formula & space group & case & theory & result \\
\hline
CuHfSi & Pnma & - & r2SCAN & elongation of the equilibrium shape 1.02; flatness of the equilibrium shape 1.012; share of the equilibrium shape on its main form of face 29 %; mean surface energy of the equilibrium shape 2.00 J/m²; formation energy of a 5 nm particle -0.405 eV per atom; sphericity of the equilibrium shape 0.95 \\
Lu4GeSe3 & I4/mmm & (001)-oriented surface & r2SCAN & surface energy 0.71 J/m2 \\
TiBe12 & I4/mmm & (101) surface & r2SCAN & adsorption energy of whole H2 in r2SCAN -0.50 eV \\
Zn10Rh18TiB8 & P4/mbm & - & r2SCAN & shear modulus 86 GPa; Young's modulus 227 GPa \\
GaRh3Mg3 & Cmmm & (110)-oriented surface & LDA & work function 3.82 eV \\
SnSc5Te5 & C2/m & - & r2SCAN+rVV10 & density 5.44 g/cm³; energy above competing phases 20 meV/atom; cohesive energy 4.64 eV/atom; states at Fermi level 0.27 per eV per atom \\
SnGa4Sb2Se & I-4 & carriers: holes & HSE06 with spin-orbit coupling where it matters, averaged at 300 K, over all directions & mean hole mass in HSE06 0.22 mₑ \\
Ge2Te3 & P-31m & - & r2SCAN+D4 & density 5.89 g/cm³; energy above competing phases 20 meV/atom; states at Fermi level 0.40 per eV per atom \\
Rh4Hf3Si4 & Immm & (121)-oriented surface & r2SCAN & work function 4.49 eV \\
Sn2GeO6 & P42/mnm & (110) surface, on: anion & r2SCAN & adsorption energy of H on an anion -1.05 eV \\
PtNi7Si8 & P-1 & (01-1)-oriented surface, NM calculation & r2SCAN & surface energy 1.86 J/m2 \\
Nb3InO9 & P21 & - & DD-RSH-CAM with spin-orbit coupling & calculated excess of the least direct gap over the band gap by DD-RSH-CAM 0.13 eV \\
AgTmTe2 & P-421m & - & r2SCAN+rVV10 & volume 28.3 Å³/atom \\
Cs2ZnOsC6N6 & Fm-3m & - & r2SCAN & bulk modulus 64 GPa \\
CdPt5Si & P4/mmm & (112)-oriented surface & r2SCAN & surface energy 1.56 J/m2 \\
Cs5Hg19 & I4/m & - & r2SCAN+rVV10 & elongation of the equilibrium shape 1; flatness of the equilibrium shape 1.023; formation energy of a 5 nm particle -0.150 eV per atom \\